Calculated properties

[r²SCAN+rVV10] monoclinic C₁₃H₁₇FO₃S (space group P2₁): me* = 5.20 m_0
[r2SCAN] inverse spinel CuGa₂O₄ (space group Imma): me* = 16.00 m_0
[r2SCAN] trigonal HgZrTeO₆ (space group P-31c): me* = 0.37 m_0
[r²SCAN+rVV10] trigonal Ta₃TeI₄Br₃ (space group P3m1): me* = 2.00 m_0
[r²SCAN+rVV10] Tl5Ag3(P2S6)2 (space group C2/c): me* = 1.10 m_0
[r²SCAN+rVV10] Sr4Bi2S (space group Cmce): me* = 0.15 m_0
[r2SCAN] rhombohedral K₂LiPu₃O₁₂ (space group R-3m): me* = 2.60 m_0
[r²SCAN+rVV10] monoclinic BaLaInS₄ (space group P2₁/m): me* = 0.60 m_0